DFT results

| Compound | Symmetry | System | Method | Result |
|---|---|---|---|---|
| B3Ba2N6NaSr2 | Fmmm | fixed NaSr2Pb2B3N6 cell | revTPSS | me* 0.38 m_e |
| Pd2B | Pnnm | +2.25% biaxial strain in the (001) plane | r2SCAN | longest center-to-vertex distance in the Pd coordination polyhedron 2.183 Å; out-of-plane strain normal to (001) -2.299 % |
| HfPd6Sn | P4/mmm | - | PET-OMat-S (machine-learned potential) | single-crystal elastic constant C44 81.24 GPa; Voigt-Reuss-Hill Poisson ratio ν_VRH 0.305; longitudinal sound speed in the polycrystalline material 4.594 km s⁻¹; transverse wave speed cT in a polycrystalline solid 2.434 km s⁻¹; θD^el 319.6 K |
| C18H10I2O2S2 | P2_1/c | - | r²SCAN+D3(BJ) | cell volume per atom 12.8 Å3/atom |